compound	space group	system	functional	remark	result
TaCo2Al	Fm-3m	(110) surface, 4.2 Å film	HISS	-	largest local spin magnetic moment μ_spin 1.650 μ_B
LaAgCdP2	P3m1	-	DFT-HSE06	-	computed widest band gap in the vicinity of the Fermi level 1.173 eV; computed energy gap between occupied and unoccupied states 1.173 eV
BiSb₂GaSe₆	Cm, No. 8	sheet, 2 layers	DFT-HSE06	doubtful	electron affinity χ 4.91 eV
Sc₂V₂O₇(010) surface	C2/m, No. 12	8.9 Å film	DFT-HSE06	-	E_surf 1.13 J m⁻²
TaCu2	P6/mmm	(11-20) surface, 10.5 Å film	r2SCAN+SOC	-	E_surf 2.42 J m⁻²
La₂BiO₅	C2, No. 5	neutral lanthanum monovacancy (V_La) (site 3 of 4), 32-atom cell	DFT-r2SCAN	-	net spin magnetization integrated over the cell 1 μ_B; largest local spin magnetic moment μ_spin 0.515 μ_B
Ti3GaN2	P63/mmc	neutral B interstitial, 48-atom cell, from the pure elements	DFT-r2SCAN	-	energy of formation 1.32 eV
ordered PbHf₀.₇₅Ti₀.₂₅O₃	Pm, No. 6	-	r2SCAN+rVV10	doubtful: it includes the strain energy of another functional's geometry	formation energy from the elements -2.77 eV atom⁻¹
Co2Pt2Ni7	C2/m	(110) surface, 9.7 Å film	DFT-r2SCAN	-	workfunction 4.46 eV
MgZrRh	P4/nmm	Ag substituting for Mg, 1 in 18	TM	doubtful: it includes the strain energy of another functional's geometry	substitutional energy 0.48 eV
YbGa₂Al₂	I4/mmm, No. 139	neutral aluminum-on-ytterbium antisite defect (Al_Yb), 25-atom cell	DFT-PBEsol	-	density of states within about 0.4 eV of the Fermi energy 1.044 states/eV per atom
Sr₂Zn₃O₅(010) surface	Immm, No. 71	8.4 Å film	vdW-DF3-opt1	-	electron affinity χ 3.23 eV
LaRuCoB₂	I-4m2, No. 119	-	DFT-PBEsol	-	C33 179.3 GPa; C44 42.70 GPa; Poisson's ratio (Voigt–Reuss–Hill average) 0.277; speed of sound (longitudinal, polycrystalline) 5.481 km/s; transverse sound velocity vt of the polycrystalline aggregate 3.044 km/s; elastic-constant Debye temperature TD 417.3 K
MnCoAl12	Amm2	-	DFT-r2SCAN	-	a-axis length 8.681 Å; b lattice parameter 7.402 Å; unit-cell edge length c 6.436 Å
Sc₆ZnTe₂	P-62m, No. 189	-	DFT-r2SCAN	-	volume per atom 22.3 A^3/atom
ordered Fe₃Ge₀.₅Si₀.₅	P4/mmm, No. 123	neutral iron-on-germanium antisite defect (Fe_Ge), 32-atom cell	DFT-PBEsol	-	average outward relaxation of the first-neighbor shell around the defect 0.003 Å; max. displacement of host atoms 0.025 Å
TiAlPt₁₀P₂	I4/mmm, No. 139	-	MACE-MPA-0 (machine-learned potential)	-	B0 219 GPa
Co₃PtNi₂	P3m1, No. 156	-	DFT-r2SCAN	-	formation energy from the elements 0.04 eV atom⁻¹
ordered Sn₀.₅Ge₀.₂₅Si₀.₂₅(010) surface	P2₁/m, No. 11	6.4 Å film, hydrogen-capped	DFT (LDA)	-	electron affinity χ 3.69 eV
Pt₁₆BiSb	C2/m, No. 12	-	DFT (LDA)	doubtful: it includes the strain energy of another functional's geometry	formation energy from the elements -0.01 eV atom⁻¹
CrAg8	I4/mmm	(001) surface, 6.1 Å film	DFT-HSE06	-	computed energy band gap 0.00 eV
In₂GaAl₃P₆	Pm, No. 6	neutral aluminum monovacancy (V_Al) (site 1 of 3), 24-atom cell	DFT-r2SCAN	-	average outward relaxation of the first-neighbor shell around the defect -0.014 Å; max. displacement of host atoms 0.296 Å
NbZn₇Se₈	P-4m2, No. 115	far pair	BEEF-vdW	doubtful: the moment doesn't fit the electron count, so bands are partly filled on this k-mesh	computed widest band gap in the vicinity of the Fermi level 1.247 eV; computed energy gap between occupied and unoccupied states 0.000 eV
Cu₂HfS₂Se(001) surface	C2/m, No. 12	19.9 Å film	DFT-HSE06	-	computed lowest direct bandgap 1.561 eV